Calculated properties

bare W(110), C atom (in CO; bonded to O, and to 3 W of the surface) of reacted Mo(CO)6 (split into C5MoO5 (on W) and CO (on W)), coverage 0.88 per nm² by r2SCAN ΔSCF on r2SCAN+rVV10 geometries (remark: its lab check passed, but had no case like this; other products may be lower) → C 1s binding energy (referenced to the Fermi level, calibrated to one measured line) 285.26 eV
amorphous ternary oxide containing indium and zinc in a mole ratio of 1 to 3, O atom (neighbours Zn at 1.97 Å (which has 5 O), Zn at 2.00 Å (4 O), In at 2.13 Å (5 O), In at 2.16 Å (6 O); 2.56 Å from the defect) at interstitial H (charge -1; as H on metal; nearest metals In at 2.0 Å, In at 2.1 Å, Zn at 2.4 Å, Zn at 2.6 Å and Zn at 2.7 Å) by LAK on r2SCAN geometries (remark: such values missed their lab check; a learned potential made the glass; usually not the lowest form at this charge) → nuclear quadrupole coupling constant C_Q of ¹⁷O -0.50 MHz, η<sub>Q</sub> 0.65
amorphous In-Ga-Zn-O (In:Ga:Zn = 1:4:1), Ga atom (neighbours O at 1.86, 1.91, 1.92, 1.94 and 1.98 Å; nearest metal Zn at 2.74 Å; 4.76 Å from the defect) at an O vacancy holding one H (charge 0; as H on metal; the missing O was bonded to 1 In and 3 Ga; nearest metals Ga at 1.8 Å, Ga at 2.0 Å, Ga at 2.4 Å, In at 2.5 Å and Ga at 3.3 Å) by HSE06 on r2SCAN geometries (remark: a learned potential made the glass; this form is never the stable one in HSE06) → s-orbital spin population in the atom's PAW sphere 0.002 electrons, p contribution to the atom's net spin in its projector augmented-wave (PAW) sphere 0.003 electrons, atomic d spin population ρ<sub>d</sub> within the PAW radius 0.001 electrons
In-doped wurtzite GaN with In on 33.3% of cation sites, (0001) epitaxial film, -2% biaxial strain, alloy modeled by one Ga<sub>32</sub>In<sub>16</sub>N<sub>48</sub> SQS, polarization reversal of 48 formula units along the lowest path found without constraints by LDA (remark: not checked against measurements) → ferroelectric switching barrier 120.7 meV per formula unit
amorphous InGaZnO<sub>4</sub> bearing 6.9 OH groups per square nanometer, B atom (in B2H5; bonded to 3 H and B, and to O of the surface) of reacted B2H6 (split into B2H5 (on O) and H (on Ga)), coverage 0.86 × 10¹⁴ cm⁻² by PBEsol ΔSCF on r2SCAN+rVV10 geometries (remark: not checked against measurements; one small patch, and a learned potential made the glass; the surface is metastable, as it has a lower form; other products may be lower) → B 1s CLS vs. the B site with 4 H and one B as bonded neighbors in gas-phase B<sub>2</sub>H<sub>6</sub> -0.37 eV
H_i near the amorphous SiO<sub>2</sub>/amorphous InGaZnO<sub>4</sub> interface, model 2, depth of 0.8 Å in amorphous InGaZnO<sub>4</sub> from interface 2, 1 O neighbor(s) in charge state +1, 1 Ga and 1 In neighbor(s) in charge state -1 by HSE06 (remark: one site in one model; shallow levels aren't counted) → charge state stable throughout the band gap of amorphous InGaZnO<sub>4</sub> 1 e
gas-phase dissociative ionization e⁻ + YCl3(NHMe2) → YCl3 + HNMe2⁺ + 2 e⁻ by ωB97M-V//ωB97X-D3(BJ) (remark: not checked against measurements) → reaction threshold energy from thermochemistry at 0 K 9.88 eV
Zn solute at the Σ9 (221)[1-10] STGB in bcc Mo, substitutional at Mo site, 1.12 solute atoms/nm² by LAK + Landauer transport (remark: the same calculation in r2SCAN missed its lab check on pure metals' clean boundaries; may not be converged) → segregation-induced change in GB specific resistance -0.030 fΩ m², resistance–area product (RA) 0.915 fΩ m², mean electron reflection probability 51.3 %, Landauer conductance divided by cross-sectional area 0.5608 ×10¹⁵ S/m²
wurtzite GaN [P63mc], interstitial N next to interstitial N, charge +1, spin 1/2, about C1 symmetry, nucleus: Ga with 4 N at 1.93 to 1.95 Å, 2.85 Å from the atom with the most spin by r2SCAN on HSE06 geometries → nuclear quadrupole coupling constant (NQCC) of gallium-69 15.3 MHz, Voronoi spin population of the atom 0.013 electrons
gas-phase reaction Ru(dmpd)2 → Ru(dmpd) + dmpd, dmpd: 2,4-dimethylpentadienyl by RPBE//PBE0-D3(BJ) (remark: not checked against measurements) → ΔH<sub>rxn</sub> at 298 K 339.7 kJ/mol
alpha-alumina [R-3c, rhombohedral], P in an interstitial position, in the lowest-energy configuration along its migration path by r2SCAN (remark: a rival form or path lies close; not checked against measurements) → relaxation volume in charge state -1 with the Fermi level at the valence band maximum 24.2 Å3, charge-state -1 relaxation volume, Fermi level pinned to the conduction band edge 16.3 Å3
diamond (carbon), substitutional In atom, q = +1, S = 2/2, without phonon–carrier scattering, n<sub>def</sub> = 1×10²⁰ cm⁻³ by r2SCAN + T-matrix and Boltzmann transport (remark: this method missed its lab check on dopants that give free carriers; leaves out scattering by the defect's spin or reorientation; rough, as its spin state depends on the k-points) → κ<sub>lat</sub>(200 K) 503 W m⁻¹ K⁻¹, κ<sub>lat</sub>(400 K) 340 W m⁻¹ K⁻¹, κ<sub>lat</sub>(600 K) 323 W m⁻¹ K⁻¹
aqueous cleavage of the Ti-N bond of Ti(NH2)3-NHTi(NH2)3 (a cluster model of a nitrogen-rich nitride of Ti) by H3PO4, 3 extra explicit H2O, [etchant] = 1 M, incoming ligand coordinates to the metal first by ωB97M-V/SMD//B3LYP-D4 (remark: this method missed its lab check; the change with temperature is unreliable; rough, as its top isn't a saddle; the metal has fewer neighbors than in many solids, so may react far more easily than its film; the metal may hold too few waters; ωB97M-V's barriers on metals are below measured ones; forms with a further bridge, which can be much lower, were left out) → free energy of activation ΔG<sub>act</sub> (80 °C, max. rise from reactants or any prior minimum) 53.4 kJ/mol, log10 of the Eyring rate constant per bond (s⁻¹) at 80 °C and 1 M etchant 5.0, free energy of activation ΔG<sub>act</sub> (160 °C, max. rise from reactants or any prior minimum) 54.0 kJ/mol, log10 of the Eyring rate constant per bond (s⁻¹) at 160 °C and 1 M etchant 6.4
α-cristobalite SiO<sub>2</sub>(101) with a single-silanol density of 4.9 nm⁻², band of the O-H stretch of OH bonded to Si (3 modes per cell) at the reacting site before the step O-H* + HfCl4 → O-HfCl3* + HCl, in-plane cell area of 1.6 nm² by r2SCAN+rVV10 → average interatomic distance in the bonds that stretch 0.964 Å, bond-projected interatomic force constant in Cartesian coordinates 48.9 eV/Å²
e + SiI → Si+ + I- + e (ion-pair production, gas phase) by PBE0-D3(BJ)//ωB97X-D3(BJ) (remark: not checked against measurements) → reaction threshold energy from thermochemistry at 0 K 8.36 eV
titanium disilicide (TiSi<sub>2</sub>) [Cmcm, orthorhombic], substitutional C on the Si site, Si 4c site with nearest-neighbor Si at 2.51 Å by LAK + defect scattering theory (remark: not checked against measurements; another form has nearly the same energy) → direction-averaged residual resistivity per atomic percent in the dilute limit 18.8 μΩ cm per at.%